CsCl-type PdIn, substitutional W on the In site, substitution level 1/16 by HSE06 hybrid DFT => substitutional energy 3.83 eV
Sr3CaHf4O12 in Pm, Lu substituting for Hf (site 2 of 2), 1 in 8 by vdW-DF-cx (remark: doubtful: it includes the strain energy of another functional's geometry) => substitutional energy 3.14 eV
ScSb3S6 in P21/m, Cl substituting for S (site 4 of 6), 1 in 24 by MACE-MPA-0+D3(BJ) (machine-learned potential) => substitutional energy -0.51 eV
orthorhombic Cd2SnO4, substitutional As on the Cd site, substitution level 1/8 by DFT (PBEsol) => substitutional energy 1.32 eV
Sn4Ge9Si3 in P1, P substituting for Ge (site 7 of 9), 1 in 18 by DFT (PBEsol) (remark: doubtful) => substitutional energy 0.14 eV
Ga2Te5 in No. 87, substitutional Hg on the Ga site, substitution level 1/16 by r2SCAN meta-GGA => substitutional energy 1.45 eV
HfNbCoSi2 in No. 12, substitutional Ga on the Si site (next to 3 Co, 4 Hf, 1 Nb and 1 Si), substitution level 1/12 by r2SCAN meta-GGA => substitutional energy 1.13 eV
CaZnSn in No. 216, substitutional Ga on the Sn site, substitution level 1/8 by PET-MAD-S 1.6 (machine-learned potential) => substitutional energy 0.86 eV
NbNi2Sn in Fm-3m, Ga substituting for Sn, 1 in 8 by PET-MAD-S 1.6 (machine-learned potential) => substitutional energy -0.79 eV
InGa2Al3Sb6 in No. 6, substitutional Zn on the Ga site (site 1 of 2), substitution level 1/8 by HSE06 hybrid DFT (remark: doubtful: it includes the strain energy of another functional's geometry) => substitutional energy 0.74 eV
Mg2Cd5STe6 in No. 8, substitutional Se on the Te site (site 5 of 6), substitution level 1/12 by HSE06 hybrid DFT => substitutional energy -0.39 eV
MgSe in P42/mnm, P substituting for Se, 1 in 16 by r2SCAN meta-GGA => substitutional energy 3.00 eV
ScO in No. 194, substitutional Cl on the O site, substitution level 1/18 by r2SCAN meta-GGA => substitutional energy 5.47 eV
Ti4Mn3Rh in No. 47, substitutional Cu on the Mn site (site 1 of 2), substitution level 1/12 by r2SCAN meta-GGA (remark: doubtful) => substitutional energy 0.53 eV
V3As2 in No. 83, substitutional Bi on the As site (8-fold site), substitution level 1/16 by SevenNet-0 (machine-learned potential) => substitutional energy 1.77 eV
KRhTe2 in No. 164, substitutional Co on the Rh site, substitution level 1/9 by r2SCAN+rVV10 (remark: doubtful: it includes the strain energy of another functional's geometry) => substitutional energy 0.98 eV
YCuO3 in No. 62, substitutional Ba on the Y site, substitution level 1/8 by r2SCAN+D3(BJ)-ATM (remark: doubtful: it includes the strain energy of another functional's geometry) => substitutional energy 5.28 eV
Cd4STe3 in No. 25, substitutional Sb on the Cd site (next to 4 Te), substitution level 1/16 by HSE06 hybrid DFT (remark: doubtful: it includes the strain energy of another functional's geometry) => substitutional energy 2.84 eV
NiAs-type TiSe, substitutional Pt on the Ti site, substitution level 1/18 by HSE06 hybrid DFT => substitutional energy 2.67 eV
CoSi4 in No. 152, substitutional Sn on the Si site (site 2 of 3), substitution level 1/24 by HSE06 hybrid DFT => substitutional energy 0.83 eV
Ca2Cu3ZnGa4 in No. 115, substitutional Sn on the Ga site (site 3 of 3), substitution level 1/16 by BEEF-vdW (remark: doubtful: it includes the strain energy of another functional's geometry) => substitutional energy 0.06 eV
Cd2Hg2SSe3 in No. 6, substitutional Br on the S site, substitution level 1/4 by HSE06 hybrid DFT => substitutional energy 0.43 eV
stannite Cu2ZnGeSe4 in No. 121, substitutional Ir on the Ge site, substitution level 1/4 by r2SCAN+SOC => substitutional energy 1.71 eV
ZrTiSe4 in No. 10, substitutional Ge on the Se site (next to 2 Ti and 1 Zr), substitution level 1/16 by DFT-LDA => substitutional energy 2.66 eV